DFT results

[hybrid DFT (HSE06)] a Si dangling bond (backed by three C) with added F near the interface of SiO2 on 4H-SiC(1-100), 0.3 Å into the 4H-SiC from interface 1 (remark: one site in one model): integrated spin density in charge state 0 = 0.00 μ_B, d_min of the F atom (bond to Si, q = 0) = 1.592 Å, Q(F) from IAO analysis, charge state 0 = -0.52 e
[hybrid DFT (HSE06)] Si4O5N2/Si(001) interface with a nearby oxygen vacancy, a-Si4O5N2 side, 4.8 Å from interface 2, site with 2 Si nearest neighbors (remark: one site in one model): integrated spin density in charge state +2 = 0.00 μ_B, nearest Si–Si spacing across the vacancy for q = +2 = 5.08 Å
[hybrid DFT (HSE06)] Co-for-Pd substitution in suspended single-layer penta-PdSe2 (remark: such sites, shapes and spins missed their lab check): net magnetic moment from spin at q = -1 = 2 μ_B, Co–Se bond length to the nearest neighbor (q = -1) = 2.43 Å, q_Bader(Co), charge state -1 = 0.58 e
[hybrid DFT (HSE06)] an O vacancy near the interface of amorphous Al2O3 on amorphous InGa3Zn2O8, 0.4 Å into the amorphous Al2O3 from interface 2, at a site bonded to 2 Al + 1 Ga + 1 In (remark: one site in one model): integrated spin density in charge state +2 = 0.00 μ_B, min. Ga-In distance across vacancy (charge state +2) = 3.49 Å
[hybrid DFT (HSE06)] oxygen vacancy (V_O) close to the interface between amorphous Al2O3 and amorphous InGaZnO4, a-Al2O3 side, 5.1 Å from interface 1, site with 4 Al nearest neighbors (remark: one site in one model): integrated spin density in charge state 0 = 0.00 μ_B, nearest Al–Al spacing across the vacancy for q = 0 = 2.73 Å
[hybrid DFT (HSE06)] V_O with NH added, near the amorphous SiO2/amorphous InGaZnO4 interface, within non-crystalline SiO2, 5.6 Å from interface no. 1 (remark: one site in one model): integrated spin density in charge state +2 = 0.00 μ_B
[hybrid DFT (HSE06)] oxygen vacancy with 2 incorporated hydrogen atoms near the interface of amorphous Al2O3 on amorphous InGaZn4O7, within non-crystalline Al2O3, 1.9 Å from interface no. 1 (remark: one site in one model): integrated spin density in charge state +2 = 0.00 μ_B
[hybrid DFT (HSE06)] aluminum atom replacing molybdenum in a free-standing 2H-MoS2 monolayer (remark: the spin is unsure; such sites, shapes and spins missed their lab check): net magnetic moment from spin at q = +1 = 2 μ_B, net magnetic moment from spin at q = 0 = 3 μ_B, net magnetic moment from spin at q = -1 = 2 μ_B
[hybrid DFT (HSE06)] free-standing hexagonal BN monolayer with one N atom replaced by O (remark: such sites, shapes and spins missed their lab check): net magnetic moment from spin at q = -1 = 0.0 μ_B, O–B bond length to the nearest neighbor (q = -1) = 1.48 Å, q_Bader(O), charge state -1 = -1.94 e
[hybrid DFT (HSE06)] S on O's site in free-standing monolayer SnO (remark: such sites, shapes and spins missed their lab check): net magnetic moment from spin at q = +2 = 0.0 μ_B, S–Sn bond length to the nearest neighbor (q = +2) = 2.56 Å, q_Bader(S), charge state +2 = -1.00 e, net magnetic moment from spin at q = +1 = 1 μ_B, S–Sn bond length to the nearest neighbor (q = +1) = 2.50 Å, q_Bader(S), charge state +1 = -1.01 e
[hybrid DFT (HSE06)] undercoordinated Si atom with three O neighbours near the interface in model 2 of SiO2 on Si(001), within non-crystalline SiO2, 2.6 Å from interface no. 1 (remark: one site in one model): integrated spin density in charge state 0 = 1 μ_B, d_min of the Si atom (bond to O, q = 0) = 1.615 Å, Q(Si) from IAO analysis, charge state 0 = 1.39 e, largest Hirshfeld atomic magnetic moment, on Si, in charge state 0 = 0.69 μ_B
[hybrid DFT (HSE06)] an O vacancy near the interface of Al2O3 on GaN(0001), 4.8 Å into the amorphous Al2O3 from interface 1, the Ga face, (0001), of GaN against Al2O3, at a site bonded to 3 Al (remark: one site in one model): integrated spin density in charge state +2 = 0.00 μ_B, nearest Al–Al spacing across the vacancy for q = +2 = 3.98 Å
[hybrid DFT (HSE06)] N dangling bond (backed by two Si) with added H near the interface of SiO2 on Si3N4 (model 2), within non-crystalline Si3N4, 2.7 Å from interface no. 2 (remark: one site in one model): integrated spin density in charge state 0 = 0.00 μ_B
[hybrid DFT (HSE06)] Y_Hf point defect in suspended monolayer 1T-HfS2 (remark: a carrier spreads over the cell; such sites, shapes and spins missed their lab check): net magnetic moment from spin at q = 0 = 1 μ_B, Y–S bond length to the nearest neighbor (q = 0) = 2.70 Å, q_Bader(Y), charge state 0 = 2.00 e
[hybrid DFT (HSE06)] O vacancy with added H near the interface of orthorhombic Hf0.5Zr0.5O2(100) on amorphous SiO2, located 0.3 Å inside the orthorhombic Hf0.5Zr0.5O2 layer from interface 1 (remark: one site in one model): integrated spin density in charge state -1 = 0.00 μ_B, d_min of the H atom (bond to Si, q = -1) = 1.572 Å, Q(H) from IAO analysis, charge state -1 = -0.16 e
[hybrid DFT (HSE06)] oxygen vacancy with 2 incorporated hydrogen atoms near the interface of amorphous HfO2 on amorphous InGa3Zn2O8, within non-crystalline InGa3Zn2O8, 1.4 Å from interface no. 1 (remark: one site in one model; the passivant doesn't stay bonded at the defect): integrated spin density in charge state 0 = 0.00 μ_B
[hybrid DFT (HSE06)] a Si dangling bond (backed by two Si and one O) with added F near the interface of La-doped HfO2/SiO2 on Si(001), 0.5 Å into the Si from interface 1, the upper (001) face of Si against SiO2 (remark: one site in one model): integrated spin density in charge state 0 = 0.00 μ_B, d_min of the F atom (bond to Si, q = 0) = 1.596 Å, Q(F) from IAO analysis, charge state 0 = -0.54 e
[hybrid DFT (HSE06)] interstitial Hf near the interface of monoclinic HfO2(001) on amorphous SiO2, 1.1 Å into the amorphous SiO2 from interface 2, bonded to 5 O at charge +4, bonded to 6 O at charge -2 (remark: one site in one model; the defect moves or rebonds away from this site): integrated spin density in charge state -1 = 1 μ_B, d_min of the Hf atom (bond to O, q = -1) = 1.949 Å, Q(Hf) from IAO analysis, charge state -1 = 1.59 e, largest Hirshfeld atomic magnetic moment, on Si, in charge state -1 = 0.45 μ_B
[hybrid DFT (HSE06)] oxygen vacancy (V_O) close to the interface between amorphous Al2O3 and amorphous SiO2, 0.1 Å deep in the a-SiO2 layer measured from interface 2, bonded to 1 Al and 1 Si (remark: one site in one model): integrated spin density in charge state 0 = 0.00 μ_B, min. Si-Al distance across vacancy (charge state 0) = 2.55 Å
[hybrid DFT (HSE06)] H_i near the a-HfO2/a-In3GaZn2O8 interface, distance to interface 2 = 6.2 Å, in a-HfO2, CN(O) = 1 at q = +1, CN(Hf) = 3 at q = -1 (remark: one site in one model): integrated spin density in charge state -1 = 0.00 μ_B, d_min of the H atom (bond to Hf, q = -1) = 1.951 Å, Q(H) from IAO analysis, charge state -1 = -0.24 e
[hybrid DFT (HSE06)] H_i near the a-ZrO2/a-Al2O3 interface, distance to interface 1 = 3.3 Å, in a-ZrO2, CN(O) = 1 at q = +1, CN(Zr) = 2 at q = -1 (remark: one site in one model): integrated spin density in charge state 0 = 1 μ_B, d_min of the H atom (bond to Zr, q = 0) = 2.242 Å, Q(H) from IAO analysis, charge state 0 = 0.01 e, largest Hirshfeld atomic magnetic moment, on H, in charge state 0 = 0.43 μ_B
[hybrid DFT (HSE06)] Zn-for-Ge substitution in suspended single-layer GeS with puckered (phosphorene-like) structure (remark: such sites, shapes and spins missed their lab check): net magnetic moment from spin at q = -2 = 0.0 μ_B, Zn–S bond length to the nearest neighbor (q = -2) = 2.27 Å, q_Bader(Zn), charge state -2 = 0.79 e
[hybrid DFT (HSE06)] complex of Nb_Mo and a nearby H adatom in unsupported monolayer 2H-MoTe2 (remark: the same atoms are lower as another defect; such sites, shapes and spins missed their lab check): net magnetic moment from spin at q = +1 = 1 μ_B, Nb–H bond length to the nearest neighbor (q = +1) = 1.83 Å, q_Bader(Nb), charge state +1 = 1.19 e, H–Nb bond length to the nearest neighbor (q = +1) = 1.83 Å, q_Bader(H), charge state +1 = -0.24 e, net magnetic moment from spin at q = 0 = 0.0 μ_B
[hybrid DFT (HSE06)] O_i near the a-HfO2/a-InGaZn4O7 interface, 3.1 Å into the amorphous InGaZn4O7 from interface 1, bonded to 1 Ga + 1 In + 2 Zn at charge 0, bonded to 1 Ga + 1 In + 2 Zn at charge -2 (remark: one site in one model): integrated spin density in charge state -1 = 1 μ_B, d_min of the O atom (bond to Ga, q = -1) = 1.943 Å, Q(O) from IAO analysis, charge state -1 = -1.04 e, largest Hirshfeld atomic magnetic moment, on O, in charge state -1 = 0.56 μ_B